Simulation summary

Within BEEF-vdW, CdHgO2 [Pmmn] is found to have a density of states within about 0.4 eV of the Fermi level of 0.366 states/eV per atom and a highest zone-centre vibration of the computed cell of 343.3 cm⁻¹.
Within HSE06 hybrid DFT, Be5STe4 [R3m] is found to have a calculated smallest direct gap of 2.717 eV.
PtRb₂Se₂ [No. 71] (+2.4% biaxial strain in the (100) plane) was studied in r2SCAN meta-GGA, where its static dielectric constant equals 9.
Ge₂MgPdSr [No. 119] (+4.5% shear strain between [100] and [001]) was studied in r2SCAN meta-GGA, where its lowest optical phonon at the zone centre (negative if imaginary) equals 84.79 cm⁻¹.
Within HSE06 hybrid DFT, ordered Mg₀.₂₅Hg₀.₂₅Zn₀.₂₅Cd₀.₂₅Te [No. 8] (-2% biaxial strain in the (010) plane) is found to have a calculated smallest direct gap of 1.398 eV, an energy relative to the unstrained cell of 5.528 meV/atom and a mean in-plane stress, positive in tension of -1.308 GPa.
Within GGA-PBEsol, In4GeBi2S [I-42m] (remark: without LO-TO splitting) is found to have a highest zone-center phonon frequency of 201 cm-1.
NbO₄Y [No. 36] was studied in DD-r2SCANH, where its calculated smallest direct gap equals 5.420 eV. As measured, NbO4Y (C2/c) has a band gap of 4.1 eV.
CdMgS₃Zn [No. 1] was studied in r2SCAN meta-GGA, where its volume equals 22 Å³/atom.
Within MACE-MPA-0+D3(BJ) (machine-learned potential), In2AlBAs4 [Amm2] (+2.25% biaxial strain in the (001) plane) is found to have a lowest optical phonon at the zone centre (negative if imaginary) of 51.97 cm⁻¹.
Nb₂W₅ [No. 166] was studied in DFT-LDA, where its density of states within about 0.2 eV of the Fermi level equals 0.407 states/eV per atom.
CaHfN₂ [No. 122] was studied in AM05, where its mean electron effective mass equals 0.49 m_e.
Within HSE12s, Co₂Ge₂Hf [No. 139] is found to have a calculated band gap of 0.0 eV.